Calculated properties

According to r2SCAN, ThKF$_{5}$ (space group C2/c) has a ΔE$_{f}$ of -4.1 eV per atom.

At the r2SCAN+rVV10 level, BiMoTi (space group Cmcm) shows a ΔE$_{f}$ of -0.1 eV per atom.

According to r2SCAN, Ta$_{2}$CdSr$_{3}$O$_{9}$ (space group C2) has a ΔE$_{f}$ of -3.0 eV per atom.

According to r2SCAN, Zn$_{3}$AuSc (space group Imm2) has a ΔE$_{f}$ of -0.4 eV per atom.

At the r2SCAN+U level, Fe$_{2}$LuO$_{4}$ (space group C2/m) shows a ΔE$_{f}$ of -2.4 eV per atom.

According to r2SCAN+rVV10, UHgCl$_{5}$ (space group Imma) has a ΔE$_{f}$ of -1.6 eV per atom.

At the r2SCAN+U+rVV10 level, ScFeTlCl$_{6}$ (space group C2) shows a ΔE$_{f}$ of -1.7 eV per atom.

According to r2SCAN, Pb$_{3}$Mg$_{5}$Rb$_{2}$ (space group I4/mmm) has a ΔE$_{f}$ of -0.2 eV per atom.

According to r2SCAN+rVV10, AlInSe$_{3}$ (space group P6$_{1}$) has a ΔE$_{f}$ of -0.8 eV per atom.

At the r2SCAN+rVV10 level, Fr$_{2}$SeBr$_{6}$ (space group Fm$\bar{3}$m) shows a ΔE$_{f}$ of -1.1 eV per atom.

At the r2SCAN+U level, WScMg$_{2}$O$_{6}$ (space group P1) shows a ΔE$_{f}$ of -2.9 eV per atom.

According to r2SCAN, Li15MgCd4 (space group P4/mmm) has a ΔE$_{f}$ of -0.1 eV per atom.